With LAK, we obtain for MoSi2-type Ti2Zn a density of states within about 0.4 eV of the Fermi level of 0.714 states/eV per atom.